According to Stillinger-Weber (force field), Cd2Hg2SeTe3 [R3m] has a second-order elastic constant C44 of 16.32 GPa, a Poisson's ratio νH in the Hill approximation of 0.321, an isotropic aggregate VP of 3.138 km/s, a polycrystalline transverse sound velocity of 1.612 km/s and a ΘD (elastic) of 168.7 K. According to DFT (LDA), Ag2HgGeS4 [I-42m] has a second-order elastic constant C44 of 24.46 GPa, a highest zone-center phonon frequency of the computed cell of 367.9 cm⁻¹, a Poisson's ratio νH in the Hill approximation of 0.384, an isotropic aggregate VP of 4.044 km/s, a polycrystalline transverse sound velocity of 1.755 km/s and a ΘD (elastic) of 211.3 K. At the MACE-MPA-0 (machine-learned potential) level, Cd3Hg5S6Se2 [P3m1] shows a second-order elastic constant C44 of 11.76 GPa, a Poisson's ratio νH in the Hill approximation of 0.362, an isotropic aggregate VP of 3.193 km/s, a polycrystalline transverse sound velocity of 1.484 km/s and a ΘD (elastic) of 164.3 K. At the WC level, Sc2RuNi intermetallic [Fm-3m] shows a second-order elastic constant C44 of 61.23 GPa, a Poisson's ratio νH in the Hill approximation of 0.314, an isotropic aggregate VP of 5.734 km/s, a polycrystalline transverse sound velocity of 2.987 km/s and a ΘD (elastic) of 398.4 K. At the PET-OMAD-S (machine-learned potential) level, Sc3Pd2Zn3 [P-62m] shows a second-order elastic constant C44 of 46.48 GPa, a Poisson's ratio νH in the Hill approximation of 0.331, an isotropic aggregate VP of 4.651 km/s, a polycrystalline transverse sound velocity of 2.338 km/s and a ΘD (elastic) of 300.5 K. According to PET-OMAD-S (machine-learned potential), ScZr2Al intermetallic [I-4m2] has a second-order elastic constant C44 of 48.05 GPa, a Poisson's ratio νH in the Hill approximation of 0.272, an isotropic aggregate VP of 5.236 km/s, a polycrystalline transverse sound velocity of 2.929 km/s and a ΘD (elastic) of 354.7 K. According to DFT-PBEsol, LiZnGe [F-43m] has a second-order elastic constant C44 of 5.99 GPa, a directionally averaged bare plasma frequency of 8.430 eV, a bulk resistivity × MFP, directional mean of 7.670 10⁻¹⁶ Ω m², a Poisson's ratio νH in the Hill approximation of 0.451, an isotropic aggregate VP of 3.348 km/s and a polycrystalline transverse sound velocity of 0.999 km/s. At the DFT-PBEsol level, HfPtSi [F-43m] shows a second-order elastic constant C44 of 86.70 GPa, a Poisson's ratio νH in the Hill approximation of 0.322, an isotropic aggregate VP of 4.739 km/s, a polycrystalline transverse sound velocity of 2.426 km/s and a ΘD (elastic) of 306.9 K. At the SevenNet-0 (machine-learned potential) level, the strontium cadmium nitride SrCd2N2 [P-3m1] shows a second-order elastic constant C44 of 40.89 GPa, a Poisson's ratio νH in the Hill approximation of 0.293, an isotropic aggregate VP of 4.269 km/s, a polycrystalline transverse sound velocity of 2.309 km/s and a ΘD (elastic) of 298.7 K. At the rev-vdW-DF2 level, HfNb2 [P-6m2] shows a second-order elastic constant C44 of -3.83 GPa. At the DFT-PBEsol level, the copper mercury gallium telluride CuHg2GaTe4 [I-4] shows a second-order elastic constant C44 of 26.48 GPa, a Poisson's ratio νH in the Hill approximation of 0.326, an isotropic aggregate VP of 3.213 km/s, a polycrystalline transverse sound velocity of 1.632 km/s and a ΘD (elastic) of 174.6 K. According to DFT-PBEsol, the indium gallium aluminum antimonide InGaAl3Sb5 [R3m] has a second-order elastic constant C44 of 24.28 GPa, a Poisson's ratio νH in the Hill approximation of 0.271, an empirically predicted hardness HV of 4.145 GPa, an isotropic aggregate VP of 4.255 km/s, a polycrystalline transverse sound velocity of 2.385 km/s and a ΘD (elastic) of 254.1 K. At the MACE-MPA-0 (machine-learned potential) level, MgRh2Al intermetallic [P4/mmm] shows a second-order elastic constant C44 of 92.65 GPa, a Poisson's ratio νH in the Hill approximation of 0.253, an isotropic aggregate VP of 5.902 km/s, a polycrystalline transverse sound velocity of 3.395 km/s and a ΘD (elastic) of 461.5 K. According to DFT-PBEsol, the strontium calcium gold antimonide SrCaAuSb [F-43m] has a second-order elastic constant C44 of 19.32 GPa, a Poisson's ratio νH in the Hill approximation of 0.276, an isotropic aggregate VP of 3.419 km/s, a polycrystalline transverse sound velocity of 1.901 km/s and a ΘD (elastic) of 209.5 K. According to PET-OMat-S (machine-learned potential), the scandium hafnium nitride ScHf4N4 [I4/m] has a second-order elastic constant C44 of 116.4 GPa, a Poisson's ratio νH in the Hill approximation of 0.239, an isotropic aggregate VP of 5.619 km/s, a polycrystalline transverse sound velocity of 3.291 km/s and a ΘD (elastic) of 462.0 K. According to MACE-MPA-0 (machine-learned potential), RbKBaSnI6 [R3] has a second-order elastic constant C44 of 5.51 GPa, a highest zone-center phonon frequency of the computed cell of 97.95 cm⁻¹, a Poisson's ratio νH in the Hill approximation of 0.365, an isotropic aggregate VP of 2.358 km/s, a polycrystalline transverse sound velocity of 1.087 km/s and a ΘD (elastic) of 97.91 K. At the SevenNet-l3i5+D3(BJ) (machine-learned potential) level, LaGaCO [R-3m] shows a second-order elastic constant C44 of 68.48 GPa, a Poisson's ratio νH in the Hill approximation of 0.304, an isotropic aggregate VP of 5.805 km/s, a polycrystalline transverse sound velocity of 3.082 km/s and a ΘD (elastic) of 411.9 K. At the SevenNet-0+D3(BJ) (machine-learned potential) level, the lithium silver fluoride LiAg4F5 [I4/m] (remark: doubtful: the cell is unstable against strain in DFT) shows a second-order elastic constant C44 of 15.00 GPa, a Poisson's ratio νH in the Hill approximation of 0.382, an isotropic aggregate VP of 2.998 km/s, a polycrystalline transverse sound velocity of 1.311 km/s and a ΘD (elastic) of 187.2 K. At the SevenNet-l3i5 (machine-learned potential) level, the yttrium aluminum silicide YAlSi2 [P-3m1] shows a second-order elastic constant C44 of 33.66 GPa, a Poisson's ratio νH in the Hill approximation of 0.390, an isotropic aggregate VP of 5.432 km/s, a polycrystalline transverse sound velocity of 2.304 km/s and a ΘD (elastic) of 286.4 K. At the SevenNet-0 (machine-learned potential) level, the hafnium zirconium nitride HfZrN2 [P-3m1] shows a second-order elastic constant C44 of 100.5 GPa, a Poisson's ratio νH in the Hill approximation of 0.320, an isotropic aggregate VP of 6.241 km/s, a polycrystalline transverse sound velocity of 3.211 km/s and a ΘD (elastic) of 467.8 K. At the PET-OMat-S (machine-learned potential) level, Al2AsP [R3m] shows a second-order elastic constant C44 of 37.42 GPa, a Poisson's ratio νH in the Hill approximation of 0.259, an empirically predicted hardness HV of 6.415 GPa, an isotropic aggregate VP of 6.606 km/s, a polycrystalline transverse sound velocity of 3.767 km/s and a ΘD (elastic) of 443.7 K. According to SG4, In2GaAsSb2 [P3m1] has a second-order elastic constant C44 of 21.11 GPa, a Poisson's ratio νH in the Hill approximation of 0.297, an empirically predicted hardness HV of 3.526 GPa, an isotropic aggregate VP of 3.786 km/s, a polycrystalline transverse sound velocity of 2.035 km/s and a ΘD (elastic) of 216.9 K. At the SevenNet-0 (machine-learned potential) level, the scandium calcium bismuth oxide ScCa2BiO6 [R3] shows a second-order elastic constant C44 of 59.97 GPa, a Poisson's ratio νH in the Hill approximation of 0.296, an isotropic aggregate VP of 6.100 km/s, a polycrystalline transverse sound velocity of 3.281 km/s and a ΘD (elastic) of 455.0 K. According to PET-MAD-S 1.6 (machine-learned potential), Zr3Ir2RhAl3 intermetallic [P-62m] has a second-order elastic constant C44 of 103.0 GPa, a Poisson's ratio νH in the Hill approximation of 0.352, an isotropic aggregate VP of 4.872 km/s, a polycrystalline transverse sound velocity of 2.327 km/s and a ΘD (elastic) of 301.9 K. At the PET-MAD-S 1.6 (machine-learned potential) level, InAl5P4Bi2 [P3m1] shows a second-order elastic constant C44 of 24.89 GPa, a Poisson's ratio νH in the Hill approximation of 0.311, an isotropic aggregate VP of 4.718 km/s, a polycrystalline transverse sound velocity of 2.473 km/s and a ΘD (elastic) of 283.1 K. At the PET-OMAD-S (machine-learned potential) level, ScTiCu4ZnAl [P4/mmm] shows a second-order elastic constant C44 of 78.54 GPa, a Poisson's ratio νH in the Hill approximation of 0.322, an isotropic aggregate VP of 5.208 km/s, a polycrystalline transverse sound velocity of 2.667 km/s and a ΘD (elastic) of 372.4 K. At the PET-OMat-S (machine-learned potential) level, MgNi2Ga intermetallic [P4/mmm] shows a second-order elastic constant C44 of 86.25 GPa, a Poisson's ratio νH in the Hill approximation of 0.337, an isotropic aggregate VP of 5.190 km/s, a polycrystalline transverse sound velocity of 2.572 km/s and a ΘD (elastic) of 366.2 K. At the SevenNet-0 (machine-learned potential) level, Fe4ZrSi3 [P4/mmm] shows a second-order elastic constant C44 of 74.69 GPa, a Poisson's ratio νH in the Hill approximation of 0.378, an isotropic aggregate VP of 7.180 km/s, a polycrystalline transverse sound velocity of 3.183 km/s and a ΘD (elastic) of 468.4 K. At the SevenNet-0 (machine-learned potential) level, the hafnium titanium nitride HfTiN2 [I41/amd] shows a second-order elastic constant C44 of 69.13 GPa, a Poisson's ratio νH in the Hill approximation of 0.332, an isotropic aggregate VP of 6.696 km/s, a polycrystalline transverse sound velocity of 3.362 km/s and a ΘD (elastic) of 508.5 K. According to MACE-MPA-0 (machine-learned potential), the niobium cobalt aluminum silicide Nb3CoAl3Si2 [P-62m] has a second-order elastic constant C44 of 112.4 GPa, a Poisson's ratio νH in the Hill approximation of 0.330, an isotropic aggregate VP of 6.964 km/s, a polycrystalline transverse sound velocity of 3.508 km/s and a ΘD (elastic) of 476.5 K. According to DFT (LDA), B2 LuZn [Pm-3m] has a second-order elastic constant C44 of 60.77 GPa, a Poisson's ratio νH in the Hill approximation of 0.282, an isotropic aggregate VP of 3.668 km/s, a polycrystalline transverse sound velocity of 2.020 km/s and a ΘD (elastic) of 249.9 K. At the MACE-MPA-0 (machine-learned potential) level, CoMn3Ni4 [P4/mmm] (remark: not the ground state) shows a second-order elastic constant C44 of 129.0 GPa, a Poisson's ratio νH in the Hill approximation of 0.234, an isotropic aggregate VP of 5.501 km/s, a polycrystalline transverse sound velocity of 3.243 km/s and a ΘD (elastic) of 471.7 K.